Simulation summary

crystal; space group; system; theory; remark; result; expt.
quartz (SiO2); P3221, #154; -; PBEsol+D3(BJ); doubtful: it includes the strain energy of another functional's geometry; E_form -2.78 eV per atom; formation enthalpy = -910.94 kJ/mol (alpha, 298 K)
Pd7SeTe8; Cm, #8; dopants on mutually distant sites; r2SCAN; -; density of states within about 0.4 eV of the Fermi energy 0.538 states/eV per atom; -
Ba4NiO6; R-3c, #167; neutral V_Ni, 44-site supercell; PBEsol; doubtful: the moment doesn't fit the electron count, so bands are partly filled on this k-mesh; "net spin magnetisation per cell 3.681 Bohr magnetons; maximum atom-resolved spin moment 0.197 Bohr magnetons"; -
Bi2SbTe; R-3m, #166; (10-10)-oriented surface, film thickness 8.0 Å; optB86b-vdW; doubtful: it includes the strain energy of another functional's geometry; surface energy σ 0.47 J m⁻²; -
AlBrI2; Cm, #8; neutral Al_i, 36 atoms per supercell, pure elements as reference; HSE06+D3(BJ); doubtful: it includes the strain energy of another functional's geometry; energy of formation 2.61 eV; -
TaNb3Mo4; Pmmm, #47; neutral V_Mo (next to 6 Nb and 2 Ta), 32 atoms per supercell, pure elements as reference; r2SCAN+rVV10; -; energy of formation 3.44 eV; -
wolframite-type GaNbO4; -; (001)-oriented surface, film thickness 12.4 Å; r2SCAN; -; EA 4.03 eV; -
Ba2Pt8As; Cm, #8; Sr_Ba, 1/6 substitution; r2SCAN; -; density of states within about 0.4 eV of the Fermi energy 0.478 states/eV per atom; -
Ge7S2SeTe4; Cm, #8; neutral S_Ge (site 7 of 7), 42 atoms per supercell, pure elements as reference; PBEsol; -; energy of formation 1.05 eV; -
Mg2TiCuZn2CdSi2; Amm2, #38; -; r2SCAN; -; "density of states within about 0.4 eV of the Fermi energy 0.296 states/eV per atom; ΔH_mix relative to Mg3CuZn2CdSi2 (Amm2) and Ti3CuZn2CdSi2 (Amm2) -23.68 meV per atom"; -
Cd2Hg2Se3Te; P1, #1; Ga_Hg (next to 2 Se and 2 Te), 1/8 substitution; HSE06; -; substitutional energy 0.03 eV; -
rutile MoO2; -; (110)-oriented surface, film thickness 6.5 Å; HSE06; -; magnetic moment per atom 0.67 Bohr magnetons per atom; -
Ba3CaTe4; Cmmm, #65; neutral Ca_i, 32 atoms per supercell, pure elements as reference; HSE06; doubtful: it includes the strain energy of another functional's geometry; energy of formation 2.29 eV; -
Y2Ni2Al3Ga; Cm, #8; -; HSE06; -; calculated band gap 0.00 eV; -
Cd3Sn4HgTe8; C2/m; In substituting for Sn (site 1 of 2), 1 in 8; PBEsol; -; density of states within about 0.4 eV of the Fermi energy 0.306 states/eV per atom; -
NaGeF2Br; P21/m, #11; -; TASK; doubtful; electron band mass 1.08 m0; -
MgRh3B; Pm-3m, #221; -; PBEsol; -; density of states within about 0.4 eV of the Fermi energy 0.793 states/eV per atom; -
Ti3InS6; R-3, #148; -; HSE06; -; calculated band gap 0.00 eV; -
CaMgF4; I41md, #109; -; PBE0; -; average volume per atom 13.4 Å³ per atom; -
CaMn2Bi2; P21/m, #11; (010)-oriented surface, film thickness 6.1 Å; HSE06; not the ground state; magnetic moment per atom 1.73 Bohr magnetons per atom; -
CaPt7Bi2P2; I4/mmm, #139; Cu_Pt (12-fold site), 1/14 substitution; mBEEF; -; density of states within about 0.4 eV of the Fermi energy 0.351 states/eV per atom; -
Au4Sn2Bi3; C2/m, #12; (100)-oriented surface, film thickness 11.8 Å; r2SCAN+SOC; -; work function φ 4.24 eV; -
CsScCdCl6; P312, #149; (11-20)-oriented surface, film thickness 10.0 Å; r2SCAN; -; surface energy σ 0.22 J m⁻²; -
Au2In; I4/mmm; Cu substituting for Au, 1 in 18; r2SCAN+rVV10; -; density of states within about 0.4 eV of the Fermi energy 0.310 states/eV per atom; -
SiC; Amm2, #38; neutral Si_C (next to 2 C), 48-atom host supercell, C-rich regime; HSE06; -; energy of formation -0.57 eV; -
Sr2Rh3Sn; R-3m; Na substituting for Sr, 1 in 8; r2SCAN+SOC; doubtful: it includes the strain energy of another functional's geometry; substitutional energy 1.07 eV; -
W2Mo2S5Te3; Pm, #6; neutral W_Mo (next to 4 S and 2 Te), 24 atoms per supercell, pure elements as reference; HSE06; doubtful: it includes the strain energy of another functional's geometry; energy of formation 0.34 eV; -
SrInP; Pnma, #62; (100)-oriented surface, film thickness 7.4 Å; PBEsol; -; surface energy σ 0.82 J m⁻²; -
MgAgCl3; P21/m, #11; neutral V_Ag, 40 atoms per supercell, pure elements as reference; PBEsol; -; energy of formation 0.91 eV; -
SrCuMnTe3; P21/m; (001) surface, 9.0 Å film; r2SCAN; -; "mean nearest-neighbor separation 2.811 angstrom; separation of the film's two opposite outermost atomic planes 7.008 angstrom; minimum nearest-neighbour distance 2.621 angstrom"; -
Hf3Si2; P4/mbm, #127; Sb_Si, 1/12 substitution; r2SCAN-L; -; density of states within about 0.4 eV of the Fermi energy 0.624 states/eV per atom; -
α-YSF; P4/nmm, #129; (100)-oriented surface, film thickness 9.3 Å; SG4; -; EA 3.40 eV; -